First-principles data

a collision-limit estimate on ωB97M(2)//PBE0-D3(BJ) gives the gas-phase reaction Zr(OMe)4(NH3) → Zr(OMe)4 + NH3 (remark: not checked against measurements) an upper-bound log10 k(p→∞) at 200 °C, with k in s⁻¹ of 10.4, an upper-bound log10 k(p→∞) at 300 °C, with k in s⁻¹ of 11.4 and an upper-bound log10 k(p→∞) at 400 °C, with k in s⁻¹ of 12.0.

a collision-limit estimate on ωB97M-V//PBE0-D3(BJ) predicts that the gas-phase reaction InCl2I → InClI + Cl (remark: not checked against measurements) has an upper-bound log10 k(p→∞) at 200 °C, with k in s⁻¹ of -22.4, an upper-bound log10 k(p→∞) at 300 °C, with k in s⁻¹ of -15.5 and an upper-bound log10 k(p→∞) at 400 °C, with k in s⁻¹ of -10.6.

a collision-limit estimate on PBE0-D3(BJ) predicts that the gas-phase reaction NI2 → NI + I (remark: not checked against measurements) has an upper-bound log10 k(p→∞) at 200 °C, with k in s⁻¹ of 1.5, an upper-bound log10 k(p→∞) at 300 °C, with k in s⁻¹ of 4.0 and an upper-bound log10 k(p→∞) at 400 °C, with k in s⁻¹ of 5.7.

a collision-limit estimate on ωB97M(2)//PBE0-D3(BJ) predicts that the gas-phase reaction LaCp3 → LaCp2 + Cp (remark: not checked against measurements) has an upper-bound log10 k(p→∞) at 200 °C, with k in s⁻¹ of -26.9, an upper-bound log10 k(p→∞) at 300 °C, with k in s⁻¹ of -18.7 and an upper-bound log10 k(p→∞) at 400 °C, with k in s⁻¹ of -12.9.

a collision-limit estimate on ωB97M(2)//PBE0-D3(BJ) gives the gas-phase reaction BEtCl2 → BEtCl + Cl (remark: not checked against measurements) an upper-bound log10 k(p→∞) at 200 °C, with k in s⁻¹ of -39.2, an upper-bound log10 k(p→∞) at 300 °C, with k in s⁻¹ of -29.3 and an upper-bound log10 k(p→∞) at 400 °C, with k in s⁻¹ of -22.4.

a collision-limit estimate on ωB97M-V//PBE0-D3(BJ) predicts that the gas-phase reaction LaCp2(nPr) → LaCp2 + nPr (remark: not checked against measurements) has an upper-bound log10 k(p→∞) at 200 °C, with k in s⁻¹ of -10.9, an upper-bound log10 k(p→∞) at 300 °C, with k in s⁻¹ of -5.7 and an upper-bound log10 k(p→∞) at 400 °C, with k in s⁻¹ of -2.0.

a collision-limit estimate on r2SCAN-D4//PBE0-D3(BJ) predicts that the gas-phase reaction SiHMe3 → SiMe3 + H (remark: not checked against measurements) has an upper-bound log10 k(p→∞) at 200 °C, with k in s⁻¹ of -24.6, an upper-bound log10 k(p→∞) at 300 °C, with k in s⁻¹ of -17.3 and an upper-bound log10 k(p→∞) at 400 °C, with k in s⁻¹ of -12.2.

a collision-limit estimate on ωB97M(2)//PBE0-D3(BJ) gives the gas-phase reaction GaCl2(NEt2) → GaCl2 + NEt2 (remark: not checked against measurements) an upper-bound log10 k(p→∞) at 200 °C, with k in s⁻¹ of -15.3, an upper-bound log10 k(p→∞) at 300 °C, with k in s⁻¹ of -9.1 and an upper-bound log10 k(p→∞) at 400 °C, with k in s⁻¹ of -4.8.